DFT results

Task: estimate the r²SCAN result for LiGeN (space group Pnma, #62) (remark: doubtful).
Answer: directionally averaged hole effective mass (harmonic mean) 1.287 m0